DFT results

| formula | space group | theory | bulk elastic modulus [GPa] |
|---|---|---|---|
| As4HgSn2Zn | I-4 | LDA | 62 |
| Ca2PtSe | R-3m | PET-MAD-S 1.6+D3(BJ) (machine-learned potential) | 50 |
| Bi3Ga4Sb | P-43m | PBEsol | 44 |
| Mo3S6Se2Sn | P3m1 | rVV10 | 52 |
| AuC2Nb4S | P-6m2 | PBEsol | 217 |
| Ga2Al5As5Sb2 | R3m | PBEsol | 65 |
| TaRhIr2 | P4/mmm | PBEsol | 335 |
| SnGe2SiO8 | C2/m | PET-OMAD-S (machine-learned potential) | 225 |